1. the gas-phase dissociative electron attachment e⁻ + GeMe3(NHtBu) → GeMe2(NHtBu)⁻ + CH3: r2SCAN-D4//ωB97X-D3(BJ) (remark: not checked against measurements) thermochemical reaction threshold ΔE(0 K) 1.76 eV
2. wurtzite Al0.75Sc0.25N with La on 8.33% of the cation sites, (0001) film at -3% biaxial strain, one quasi-random Al32Sc12La4N48 cell, single domain: PBEsol (remark: not checked against measurements) elastic modulus C11 273 GPa, elastic modulus C12 160 GPa, elastic modulus C13 119 GPa, elastic modulus C33 252 GPa, elastic modulus C44 59 GPa
3. amorphous In-Ga-Zn-O (In:Ga:Zn = 1:1:2), O atom (neighbours Ga at 1.87 Å (which has 4 O), Zn at 1.91 Å (4 O), Ga at 2.01 Å (5 O); 3.15 Å from the defect) at an O vacancy (charge +1; the missing O was bonded to 1 In and 2 Zn; nearest metals Zn at 1.7 Å, Zn at 2.2 Å, In at 2.2 Å, Zn at 2.8 Å and In at 3.2 Å): r2SCAN (remark: a learned potential made the glass; it may ionize in a larger cell; this form is never the stable one in HSE06) s-orbital spin population in the atom's PAW sphere 0.003 electrons, p-electron spin moment of the atom within its PAW sphere 0.022 electrons
4. a free-standing (110) film of 8 cation layers cut from polar orthorhombic (Pca21) HfO2, polar axis c, with 3 HCl taken up on each face per 36 Å² cell: r2SCAN+rVV10 (remark: not checked against measurements; some molecules are loosely bound and turn easily; sensitive to the arrangement of H) Δd_7,8/d_bulk (cation layers counted from the higher-vacuum-level face) 2.6 %
5. oxygen interstitial close to the amorphous HfO₂/amorphous InGaZn₄O₇ interface, 3.1 Å into the amorphous InGaZn4O7 from interface 1, bonded to 1 Ga + 1 In + 2 Zn at charge 0, bonded to 1 Ga + 1 In + 2 Zn at charge -2: TASK (remark: one site in one model; a metastable level in HSE06; the glass itself may hold the carrier; includes a wider rearrangement of the stack; the same calculation in HSE06 missed its lab check) (0/-1) charge transition level above the a-InGaZn₄O₇ VBM 0.93 eV, (-1/-2) charge transition level above the a-InGaZn₄O₇ VBM 0.80 eV
6. reaction CO* → C* + O* on Si-terminated C54-TiSi2(111) precovered with 13.2 Si per nm², lateral cell area: 1.36 nm²: RPBE//rev-vdW-DF2 (remark: the surface itself rearranges; the search may have missed a lower arrangement of the layer) activation barrier relative to the adsorbed reactant 0.36 eV, reverse activation energy relative to the separately adsorbed products 1.65 eV, apparent activation energy relative to the gas-phase reactant 0.32 eV
7. gas-phase reaction Al(OtBu)3 + H2O → Al(OH)(OtBu)2 + tBuOH: ωB97M(2)//PBE0-D3(BJ) (remark: not checked against measurements) molar enthalpy of reaction, Δ_rH_m, at 298 K 4.0 kJ mol⁻¹
8. transition state of the gas-phase reaction Mo(cyclo[CH2CHCHCHCHCHCH])(CO)2 + Si(OH)2(OSiH3)2 → MoH(cyclo[CH2CHCHCHCHCHCH])(OSi(OH)(OSiH3)2)(CO)2, singlet path; second reactant: a molecular model of a geminal silanol; surface modeled: silica: ωB97X-D3(BJ) imaginary frequency magnitude 1154 cm^-1, C···H separation in the additional bonding contact between the reactants 1.79 Å, Mayer bond order (MBO) of the additional C–H bond linking the reactants 0.13, sum of Hirshfeld atomic charges Σq over the fragment from reactant 1 0.26 e
9. Al3Zr (I4/mmm), W on Al's site, the 4d Al site, D023 structure: r2SCAN relaxation volume V_rel calculated with a supercell of 200 lattice sites 0.8 Å^3, shortest defect–Al distance 2.81 Å, QTAIM charge of the W defect atom -2.01 e
10. ZnO (zinc oxide) (P6₃mc, no. 186), wurtzite-type, sheared along [2-1-10] on (0001) with the remaining stresses relaxed to zero: PBEsol (remark: the same calculation in r2SCAN missed its lab check) ideal shear strength τ_max (first peak of true stress vs. strain) 6.82 GPa
11. bare monoclinic ZrO2(-111), C atom (bonded to O and 2 C) of intact adsorbed acetylacetone (enol), coverage 0.75 per nm²: PBEsol ΔSCF on r2SCAN+rVV10 geometries (remark: its lab check passed, but had no case like this; at best metastable, as a reacted form is lower) C 1s XPS peak position on a binding-energy scale zeroed at the adsorbate-free surface's vacuum level and calibrated with one measured line 291.13 eV
12. (001)-oriented polar orthorhombic Hf₀.₅Zr₀.₅O₂ (space group Pca2_1) between short-circuited (110)-oriented tungsten electrodes, monodomain ferroelectric 8 cation layers thick, bcc W strained to be commensurate with it, ordered cation sublattice, sharp interfaces, zero of polarization at cubic fluorite: RPBE on r2SCAN+rVV10 geometries (remark: the same calculation in HSE06 missed its lab check) electron barrier height for polarization directed away from the interface 1.44 eV, φBn at the interface where P points from the film into the electrode 1.69 eV, hole Schottky barrier height with polarization pointing away from the interface 2.72 eV, hole SBH at the interface on the head side of the polarization vector 2.47 eV
13. Si(001)-(2×1) with all other surface sites capped by H, reaction BH2* + H* → BH* + H2(g) (elimination from an adsorbed fragment; the group's H leaves with the other site's H) at the two atoms of one dimer (Ge-BH2 and Ge-H), lateral cell area of 2.36 nm²: transition-state theory on r2SCAN+rVV10 (remark: not checked against measurements; other bonds change too; the surface rearranged as it relaxed) log10 of the rate coefficient in s⁻¹ for crossing the barrier from the path's starting point at 400 °C 3.1, log10 of the rate coefficient in s⁻¹ for crossing the barrier from the path's starting point at 600 °C 5.8, log10 of the rate coefficient in s⁻¹ for crossing the barrier from the path's starting point at 800 °C 7.5, log10 of the rate coefficient in s⁻¹ for crossing the barrier from the path's starting point at 1000 °C 8.7
14. anatase TiO2 (I41/amd), F on O's site next to Y on Ti's site, charge 0: r2SCAN (remark: such values missed their lab check) O 1s initial-state CLS (binding-energy scale, perfect-crystal reference) of one atom at a distance of 4.0 Å from the defect centre 0.17 eV, O 1s core-electron binding energy shift ΔCEBE referenced to defect-free bulk (initial-state model, mean of 2 atoms at a distance of 5.0 Å from the defect centre) -0.18 eV
15. rutile phase of TiO₂, (100) film strained 25% of the way to the lattice of WO2, space group C2, the ideal rutile cell's axes: PBEsol (remark: not checked against measurements; its symmetry isn't settled; undoped rutile TiO2 comes out much too soft) average polar displacement of Ti along a 0.000 Å, average Ti polar off-centering along b 0.000 Å, mean Ti polar displacement ⟨uc⟩ 0.000 Å, P_ionic from formal oxidation states 0.0 μC cm⁻²
16. gaseous SnMeI, name: iodo(methyl)tin: r2SCAN-D4//ωB97X-D3(BJ) (remark: not checked against measurements) vertical ionisation energy (VIE) 8.24 eV, AIE 8.09 eV, electron affinity E(optimized neutral) − E(optimized anion) 1.47 eV
17. MoB (I41/amd), r2SCAN structure: LAK + Boltzmann transport with a constant mean free path (remark: the same calculation in r2SCAN missed its lab check) 295 K Hall concentration (unsigned, from the mean Hall coefficient) 6.28 ×10²² cm⁻³, Hall mobility per nanometre of carrier mean free path (T = 295 K) 0.956 cm²/Vs
18. WC (P-6m2), randomly placed W vacancies, 11.8 per 100 lattice sites, or 24% of the W sites: PBEsol (remark: some light atoms bonded to each other; not fully relaxed) crystallographic density Dx 12.6 g/cm³, relative volume difference from the pristine crystal with the same number of sites (uncertain by 0.5 percentage points or more) -2.3 %
19. gas-phase reaction NbBr₅ + HI → NbBr₄I + HBr: transition-state theory with Eckart tunneling on ωB97M-V//ωB97X-D3(BJ) (remark: this method missed its lab check on rates) log10 of the high-pressure-limit rate constant (cm³ molecule⁻¹ s⁻¹) at 100 °C -17.8, log10 of the high-pressure-limit rate constant (cm³ molecule⁻¹ s⁻¹) at 200 °C -16.9, log10 of the high-pressure-limit rate constant (cm³ molecule⁻¹ s⁻¹) at 300 °C -16.2, log10 of the high-pressure-limit rate constant (cm³ molecule⁻¹ s⁻¹) at 400 °C -15.8
20. the gas-phase ion-pair formation e⁻ + InCl2(PH3) → InCl(PH3)⁺ + Cl⁻ + e⁻: ωB97M-V//ωB97X-D3(BJ) (remark: not checked against measurements) thermochemical reaction threshold ΔE(0 K) 6.85 eV
21. otherwise clean silicon (001)-(2×1) surface, reaction PH2* → PH* + H* (decomposition of an adsorbed fragment; the group's H moves to a surface Si atom that is three or more bonds from its site, and its P atom bonds to a surface Si atom that is bonded to its site) at neighbouring atoms of two dimers in one row (Si-PH2 and Si-H), lateral cell area of 2.36 nm²: RPBE//r2SCAN+rVV10 (remark: not checked against measurements; a state with two lone dangling bonds may have a lower, spin-polarized form; the reference surface isn't in its lowest form) reaction energy (ΔE_rxn) -1.09 eV
22. InGaZnO₄ (IGZO) (P2/m, no. 10), complex of a Si-on-Ga substitution and an In monovacancy, Ga and Zn ordered in rows, charge -2, C1 symmetry, local vibrational mode: the 4th highest of 4, mainly a stretch of O-Si: r2SCAN (remark: its lab check passed, but had no case like this) harmonic wavenumber 780 cm^-1, harmonic LVM frequency ω with ³⁰Si instead of ²⁸Si as the defect Si atom 776 cm^-1, harmonic LVM frequency with one ¹⁶O located 1.68 Å from the defect Si replaced by ¹⁸O 756 cm^-1
23. wz-GaN:Ca,Ti with 25% Ca and 25% Ti as percentages of all cation sites, zero pressure, one Ga₂₄Ca₁₂Ti₁₂N₄₈ SQS: HSE06 (remark: the same calculation in r2SCAN+rVV10 missed its lab check) εxx^∞ (x ⊥ c) 5.58, optical dielectric constant along the c-axis 5.64
24. TiC (titanium carbide) (Fm-3m, no. 225), bound H–vacancy pair, with the vacancy on the Ti site,, H coordination: 5 Ti, host C off-site, includes vacancy creation, reference states: gaseous H₂ for H, pure element for removed Ti: r2SCAN+rVV10 on rescaled r2SCAN geometries (remark: not checked against measurements) solution energy without ZPE correction 5.81 eV, ZPE-corrected solution energy (ZPE from r2SCAN) 5.84 eV